When Al4Se3S [P3m1] is calculated with r²SCAN+D3(BJ), the mean electron effective mass is 0.66 electron masses. We ran r²SCAN on TiCo5Pt4 [P4/mmm] and found that its reflectance at 589 nm is 61.24 %, its refractive index at 589 nm is 2.708, its extinction coefficient at 589 nm is 3.768, its refractive index at 193 nm is 1.318 and its extinction coefficient at 193 nm is 1.962. When MgZnLa2Ge2 [Immm] is calculated with HSE (remark: without LO-TO splitting), the highest zone-center phonon frequency is 250 cm⁻¹. When Sc6ZnS2 [P-62m] (ordered P-62m structure with 67% unlike-atom pairs) is calculated with PET-OMat-S (machine-learned potential), the formation energy is -0.77 eV per atom. When Nb10Si6C [P-31m] is calculated with r²SCAN, the density of states within about 0.4 eV of the Fermi level is 0.451 states/eV per atom. When Zr5Fe [C2/m] is calculated with SevenNet-l3i5 (machine-learned potential), the shear modulus (Hill average) is 16.50 GPa, the Young's modulus (Hill average) is 46.61 GPa, the Poisson's ratio (Hill average) is 0.412, the longitudinal speed of sound in a polycrystal is 4.064 km/s, the transverse speed of sound in a polycrystal is 1.570 km/s and the elastic Debye temperature is 191.6 K. We ran HSE06+D3(BJ) on oxygen difluoride [P42/mnm] and found that its calculated band gap is 3.22 eV. We ran r²SCAN+D3(BJ) on C7H4NiO2S7 [C2/c] (at 2 GPa) and found that its lowest optical phonon at the zone centre (negative if imaginary) is 45.31 cm⁻¹.